Computed values

According to r2SCAN, a self-supporting film (orientation (001), thickness 0.59 nm) of tantalum arsenide (I4₁md) (4 atomic planes, different top and bottom terminations (top: Ta), ordered array of 8.4 F adatoms per nm² on the upper surface, at 300 K, current flow in the poorer-conducting in-plane ⟨100⟩ direction) (remark: not checked against measurements) has a ballistic conductance per unit width of 2.74 G₀/nm, a specific ballistic conductance G_b/A of 0.363 ×10¹⁵ S/m², an area-normalized ballistic conductance relative to bulk of 8.89 and a conductivity relative to bulk at the same constant relaxation time of 5.34. At the RPBE on rescaled r2SCAN geometries level, a free-standing 1.13 nm thick (112) film of NbAs (I41md) (10 atomic layers, unlike faces with the top one Nb-terminated, with 3.2 H atoms/nm² adsorbed in an ordered layer on the top face, 300 K, current along [1-10]) (remark: not checked against measurements; functionals differ widely on its moments; a lower magnetic state may have been missed) shows a G_ball/W (ΔE_F = -0.2 eV) of 1.76 G₀/nm, a G_ball/W (ΔE_F = -0.1 eV) of 2.04 G₀/nm, a G_ball/W (ΔE_F = +0.1 eV) of 2.13 G₀/nm and a G_ball/W (ΔE_F = +0.2 eV) of 2.81 G₀/nm. According to PBEsol + non-self-consistent spin-orbit coupling on rescaled r2SCAN geometries, a self-supporting film (orientation (110), thickness 1.7 nm) of purple gold (Fm3̄m) (at 300 K, for charge transport in the [001] direction in a slab of 8 atomic planes) (remark: not checked against measurements) has a G_ball/W (ΔE_F = -0.2 eV) of 10.4 G₀/nm, a G_ball/W (ΔE_F = -0.1 eV) of 11.1 G₀/nm, a G_ball/W (ΔE_F = +0.1 eV) of 11.3 G₀/nm and a G_ball/W (ΔE_F = +0.2 eV) of 10.9 G₀/nm. At the r2SCAN level, a self-supporting film (orientation (011̄1), thickness 0.47 nm) of ditantalum nitride (P3̄m1) ([112̄3̄] transport at 300 K, 6 atomic layers, two Ta-terminated surfaces with an as-cut outer Ta–N interlayer distance of 0.18 Å) (remark: not checked against measurements) shows a G_ball/W (ΔE_F = -0.2 eV) of 2.19 G₀/nm, a G_ball/W (ΔE_F = -0.1 eV) of 2.97 G₀/nm, a G_ball/W (ΔE_F = +0.1 eV) of 6.29 G₀/nm and a G_ball/W (ΔE_F = +0.2 eV) of 6.66 G₀/nm. At the PBEsol + non-self-consistent spin-orbit coupling on rescaled r2SCAN geometries level, a self-supporting film (orientation (112̄0), thickness 1.13 nm) of molybdenum phosphide (P6̄m2) (thickness: 7 atomic layers, top-side adsorbate: ordered Cl at 5.6 atoms/nm², temperature: 300 K, transport direction: [11̄00]) (remark: not checked against measurements; functionals differ widely on its moments; the adsorbed atoms are so close that they probably repel and overlap; run without spin, though it may be magnetic) shows a G_ball/W (ΔE_F = -0.2 eV) of 3.56 G₀/nm, a G_ball/W (ΔE_F = -0.1 eV) of 3.77 G₀/nm, a G_ball/W (ΔE_F = +0.1 eV) of 3.92 G₀/nm and a G_ball/W (ΔE_F = +0.2 eV) of 4.55 G₀/nm. According to r2SCAN, a self-supporting film (orientation (001), thickness 1.09 nm) of hafnium disilicide (Cmcm) (at 300 K, for charge transport in the [100] direction in a slab of 6 atomic planes) (remark: not checked against measurements) has a G_ball/W (ΔE_F = -0.2 eV) of 5.95 G₀/nm, a G_ball/W (ΔE_F = -0.1 eV) of 5.42 G₀/nm, a G_ball/W (ΔE_F = +0.1 eV) of 5.42 G₀/nm and a G_ball/W (ΔE_F = +0.2 eV) of 5.01 G₀/nm. At the r2SCAN level, a self-supporting film (orientation (111), thickness 1.19 nm) of gold (Fm3̄m) (thickness: 5 atomic layers, top-side adsorbate: ordered F at 6.8 atoms/nm², temperature: 300 K, transport direction: [101̄]) (remark: not checked against measurements) shows a G_ball/W (ΔE_F = -0.2 eV) of 9.40 G₀/nm, a G_ball/W (ΔE_F = -0.1 eV) of 9.69 G₀/nm, a G_ball/W (ΔE_F = +0.1 eV) of 10.3 G₀/nm and a G_ball/W (ΔE_F = +0.2 eV) of 10.1 G₀/nm. According to PBEsol, a free-standing 0.79 nm thick (0001) film of Co (P63/mmc) (4 atomic layers, with 9.6 F atoms/nm² adsorbed in an ordered layer on the top face, 300 K, current along [11-20]) (remark: not checked against measurements; a lower magnetic state may have been missed) has a ballistic conductance per unit width of 9.77 G₀/nm, a specific ballistic conductance G_b/A of 0.955 ×10¹⁵ S/m², an area-normalized ballistic conductance relative to bulk of 0.856, a conductivity relative to bulk at the same constant relaxation time of 0.748, a ratio of majority-spin to total ballistic conductance of 42 % and a ballistic conductance normalized to the clean-film value in the same crystallographic direction of 0.771. According to PBEsol + non-self-consistent spin-orbit coupling on rescaled r2SCAN geometries, a self-supporting film (orientation (112), thickness 1.09 nm) of niobium phosphide (I4₁md) (10-atomic-layer slab with inequivalent surfaces, ordered H overlayer adsorbed on the Nb-terminated top at a coverage of 3.4 atoms nm⁻², current in the [11̄0] direction at 300 K) (remark: not checked against measurements; functionals differ widely on its moments) has a G_ball/W (ΔE_F = -0.2 eV) of 1.90 G₀/nm, a G_ball/W (ΔE_F = -0.1 eV) of 2.44 G₀/nm, a G_ball/W (ΔE_F = +0.1 eV) of 3.56 G₀/nm and a G_ball/W (ΔE_F = +0.2 eV) of 3.81 G₀/nm. According to r2SCAN, a self-supporting film (orientation (100), thickness 3.15 nm) of AlOs (Pm3̄m) (21 atomic planes, both outermost planes Al, [011] transport at 300 K) (remark: not checked against measurements) has a ballistic conductance per unit width of 47.0 G₀/nm, a specific ballistic conductance G_b/A of 1.16 ×10¹⁵ S/m², an area-normalized ballistic conductance relative to bulk of 0.851 and a conductivity relative to bulk at the same constant relaxation time of 0.808. According to r2SCAN, a self-supporting film (orientation (111), thickness 2.97 nm) of tantalum monocarbide (Fm3̄m) (23 atomic planes, both outermost planes Ta, [101̄] transport at 300 K) (remark: not checked against measurements) has a ballistic conductance per unit width of 20.2 G₀/nm, a specific ballistic conductance G_b/A of 0.528 ×10¹⁵ S/m², an area-normalized ballistic conductance relative to bulk of 0.492 and a conductivity relative to bulk at the same constant relaxation time of 0.298. According to PBEsol on rescaled r2SCAN geometries, a self-supporting film (orientation (110), thickness 0.87 nm) of Al₃Ru₂ (I4/mmm) (at 300 K, for charge transport in the [11̄1̄] direction in a slab of 4 atomic planes) (remark: not checked against measurements) has a ballistic conductance per unit width of 5.16 G₀/nm, a specific ballistic conductance G_b/A of 0.460 ×10¹⁵ S/m², an area-normalized ballistic conductance relative to bulk of 1.39 and a conductivity relative to bulk at the same constant relaxation time of 1.10. According to r2SCAN, a free-standing 1.06 nm thick (100) film of TiN (Fm-3m) (5 atomic layers, with 5.6 H atoms/nm² adsorbed in an ordered layer on the top face, 300 K, current along [001]) (remark: not checked against measurements; the adsorbed layer is unstable against desorbing as molecules) has a ballistic conductance per unit width of 13.9 G₀/nm, a specific ballistic conductance G_b/A of 1.02 ×10¹⁵ S/m², an area-normalized ballistic conductance relative to bulk of 0.905, a conductivity relative to bulk at the same constant relaxation time of 0.818 and a ballistic conductance normalized to the clean-film value in the same crystallographic direction of 0.864. According to PBEsol + non-self-consistent spin-orbit coupling on rescaled r2SCAN geometries, a free-standing 0.73 nm thick (100) film of OsSi (Pm-3m) (5 atomic layers, both faces Si-terminated, 300 K, current along [011]) (remark: not checked against measurements; a lower magnetic state may have been missed; functionals differ widely on its moments) has a G_ball/W (ΔE_F = -0.2 eV) of 8.30 G₀/nm, a G_ball/W (ΔE_F = -0.1 eV) of 8.64 G₀/nm, a G_ball/W (ΔE_F = +0.1 eV) of 6.90 G₀/nm and a G_ball/W (ΔE_F = +0.2 eV) of 7.41 G₀/nm. According to r2SCAN, a self-supporting film (orientation (110), thickness 1.75 nm) of hafnium mononitride (Fm3̄m) (at 300 K, for charge transport in the [11̄0] direction in a slab of 11 atomic planes) (remark: not checked against measurements; magnetic here, unlike the bulk, perhaps spuriously) has a G_ball/W (ΔE_F = -0.2 eV) of 18.6 G₀/nm, a G_ball/W (ΔE_F = -0.1 eV) of 18.6 G₀/nm, a G_ball/W (ΔE_F = +0.1 eV) of 19.8 G₀/nm and a G_ball/W (ΔE_F = +0.2 eV) of 19.4 G₀/nm. According to PBEsol + non-self-consistent spin-orbit coupling on rescaled r2SCAN geometries, a self-supporting film (orientation (001), thickness 1.91 nm) of rhodium silicide (Pnma) ([010] transport at 300 K, 24 atomic layers, two Si-terminated surfaces with an as-cut outer Si–Rh interlayer distance of 0.93 Å) (remark: not checked against measurements) has a ballistic conductance per unit width of 9.79 G₀/nm, a specific ballistic conductance G_b/A of 0.398 ×10¹⁵ S/m², an area-normalized ballistic conductance relative to bulk of 1.06 and a conductivity relative to bulk at the same constant relaxation time of 0.980.